We ran HSE06 on a neutral Ag-site vacancy in strontium silver fluoride (SrAg6F8) (space group R-3) (30-atom simulation cell) and found that its theoretical widest gap near the Fermi level is 1.884 eV, its theoretical gap between filled and empty levels is 0.235 eV, its net spin moment of the cell is 1 μB and its largest spin moment on one atom is 0.265 μB. We ran SevenNet-0 (machine-learned potential) on neutral interstitial Xe in Cl3I3Ti2 (space group Amm2) (32-atom cell, chemical potentials of the pure elements) (remark: doubtful: it includes the strain energy of another functional's geometry) and found that its formation energy is 1.88 eV. We ran r2SCAN+SOC on a neutral Y-site vacancy (next to 2 B and 4 Se) in BSe4Y5 (space group I4/m) (40-atom cell, chemical potentials of the pure elements) (remark: doubtful: it includes the strain energy of another functional's geometry) and found that its formation energy is 3.03 eV. We ran r2SCAN on the (110) surface of PtPdTe4 (space group C2/m) (11.9 Å film) and found that its work function is 4.83 eV.